Formula  Space group  Case  Functional  Result
Ba4CaSb3O12  Im-3m, cubic  -  DFT-r2SCAN  E_form -2.5 eV/atom
Sc5O4  I4/m  -  DFT-r2SCAN  net magnetic moment μ 0.0 μB/atom
Ti6CuAg2  I4/mmm  -  DFT-r2SCAN  density ρ 6.35 g cm⁻³; E_hull (compound itself excluded from the hull) 0 meV atom⁻¹; cohesive energy Ec 4.25 eV/atom; D(EF) 0.53 per eV per atom
BaSn7S8  Cm, monoclinic  temperature: 600, bands: hse06, carriers: holes, doping: 19  AMSET without the carriers' screening of phonons (r2SCAN's bands fitted to HSE06's, with spin-orbit coupling)  Seebeck coefficient calculated with AMSET at 600 K and a hole concentration of 10¹⁹ cm⁻³ 326 uV/K; p-type PF_max (AMSET, 600 K) 5.0 μW/(cm K²); doping-optimised p-type AMSET power factor along the most favourable axis at 600 K 9.8 μW/(cm K²); best-to-worst-axis S²σ ratio at 600 K from AMSET, at the hole concentration that maximises the best-axis S²σ 10.7; maximum p-type thermoelectric figure of merit at 600 K (assumed κL) 0.26
SrCaSn2O6  Pmc21  -  DFT-HSE06  net magnetic moment μ 0.0 μB/atom
Be2PN3  Cmc2_1, orthorhombic  -  DFT-r2SCAN  volume 8 Å^3/atom
Ba2NiO3  Immm, orthorhombic  -  r2SCAN+U  E_form -2.3 eV/atom
ordered Mg0.625Hg0.375Se2  R-3, rhombohedral  -  r2SCAN+rVV10  E_form -0.6 eV/atom
Nb2VO4(110) surface  Pnnm, orthorhombic  -  r2SCAN+U  γ_surf 1.8 J m-2
BaY2Be2As4(10-17) surface  R-3m, rhombohedral  -  r2SCAN+rVV10  γ_surf 0.6 J m-2
Tl3ZrSnSe4I  P21  -  r2SCAN+rVV10  density ρ 6.89 g cm⁻³; E_hull (compound itself excluded from the hull) 34 meV atom⁻¹; cohesive energy Ec 3.71 eV/atom
Fe2GeS4  Pnma  -  DFT-r2SCAN  modulus of elasticity in shear 30 GPa; Young's modulus of elasticity 78 GPa